DFT results

Y2SiAt2 (R-3m, no. 166) by DFT-HSE06 → calculated smallest direct band-gap energy E_g,dir 0.94 eV, calculated E_gap with SO coupling 0.07 eV, calculated direct gap E_g,dir with spin-orbit coupling included 0.90 eV
TlCuIF2 (P21/m, no. 11) by DFT-r2SCAN → Cu-projected spin moment magnitude from a calculation with spin-orbit coupling 0.58 μ_B, I-projected spin moment magnitude from a calculation with spin-orbit coupling 0.16 μ_B, total spin moment M_spin with spin–orbit coupling (SOC) 0.98 μB per formula unit
NbNiRuPt (Pmmm, no. 47), 99Ru Mössbauer spectrum by DFT-r2SCAN → isomer shift (IS) at the Ru site relative to Ru metal -0.14 mm/s, quadrupole coupling eQV_zz at the Ru site -0.41 mm/s, EFG V_zz (Ru) -5.29 ×10²¹ V/m², quadrupole asymmetry parameter for ruthenium 0.94
Tl2PbIn2Cl6 (C2/m, no. 12) by r2SCAN+rVV10 → EFG V_zz (Tl) 4.17 ×10²¹ V/m², quadrupole asymmetry parameter for thallium 0.28, EFG V_zz (Pb) 4.17 ×10²¹ V/m², quadrupole asymmetry parameter for lead 0.33, EFG V_zz (In) -4.26 ×10²¹ V/m², quadrupole asymmetry parameter for indium 0.97
Ba4YbMn3O12 (R-3m, no. 166) by r2SCAN+U → n(Mn 3d) per atom summed over filled states 4.8, Mn 3d-band center vs. E_F (occupied states) -3.62 eV, n(O 2p) per atom summed over filled states 5.1, O 2p-band center vs. E_F (occupied states) -2.09 eV
Yb5Ge4 (Pnma, no. 62) by DFT-r2SCAN → Yb 5d partial density of states at the Fermi level per eV per Yb atom 0.19, Yb 4f partial density of states at the Fermi level per eV per Yb atom 3.65, Ge 4s partial density of states at the Fermi level per eV per Ge atom 0.004, Ge 4p partial density of states at the Fermi level per eV per Ge atom 0.20
C17H20O2 (P-1, no. 2) by DFT-HSE06 → calculated smallest direct band-gap energy E_g,dir 3.80 eV, calculated E_gap with SO coupling 3.80 eV
Ni8RhS8 (Fm-3m, no. 225) by DFT-r2SCAN → Re(ε) at 633 nm -0.93, imaginary part of the dielectric constant at a wavelength of 633 nm 21
Ca6Cu2Sn (Immm, no. 71), 119Sn Mössbauer spectrum by DFT-r2SCAN → ⟨δ⟩ relative to CaSnO3 or SnO2 1.89 mm/s
MgCr2Pt9 (P4/mmm, no. 123) by DFT-r2SCAN → V/N 14.9 Å³/atom
Rb2TlSb (P21/m, no. 11) by r2SCAN+rVV10 → nearest-neighbour Tl–Sb distance 3.00 Å, nearest-neighbour Rb–Sb distance 3.70 Å
CrHf3S8 (R-3m, no. 166) by r2SCAN+rVV10 → bulk modulus K 40 GPa